Task: estimate the r2SCAN+rVV10 result for Cd2S3TeZn2 (C2, monoclinic).
Answer: formation energy -0.76 eV per atom

Q: What does DFT (r2SCAN) give for AlC2O6Tl (R-3, rhombohedral)?
A: The formation energy is -1.85 eV per atom.

Task: estimate the DFT (r2SCAN) result for CuAl2-type iron digermanide.
Answer: formation energy 0.09 eV per atom

Q: What does DFT (r2SCAN) give for ordered BeTe0.75Se0.25 (I-42m, tetragonal)?
A: The formation energy is -0.56 eV per atom.

Task: estimate the DFT (r2SCAN) result for PtSnTe (P213).
Answer: formation energy -0.55 eV per atom

Q: What does DFT (r2SCAN) give for Li3MoO4 (P-1, triclinic)?
A: The formation energy is -2.26 eV per atom.

Q: What does DFT (r2SCAN) give for CaCuGe3Sr (Fmmm, orthorhombic)?
A: The formation energy is -0.60 eV per atom.

Q: What does DFT (r2SCAN) give for CCo3GeLa (P6/mmm, hexagonal)?
A: The formation energy is -0.20 eV per atom.